Calculated properties

formula & system & method & internuclear distance of the carbon-hydrogen bond [Å] & length of the C–C bond [Å] & internuclear distance of the carbon-gallium bond [Å] & vertical distance above the highest heavy atom of the adsorbate-free surface [Å] \\
\hline
α-cristobalite SiO2(101) with 4.9 single silanols per nm² & C atom (bonded to H, 2 C and Ga; one of 3 alike) of intact adsorbed Ga(iPr)3, coverage 0.61 per nm² & r2SCAN+rVV10 & 1.10 & 1.53 & 2.00 & 2.8 \\